Calculated properties

GaAs, nitrogen–hydrogen defect pair (N_As–H_i), charge +1, atom: As with 4 Ga at 2.38 to 2.49 Å, 3.6 Å from the defect; PBEsol ΔSCF on r2SCAN geometries (remark: such values missed their lab check; one k-point can split like atoms by about 0.3 eV); As 3d BE shift vs. pristine crystal: 0.36 eV